First-principles data

Within PBEsol, bulk diffusion of Br in fcc Rh (remark: the same calculation in r2SCAN missed its lab check) is found to have an E_m(Br_Rh–V_Rh) of 2.26 eV.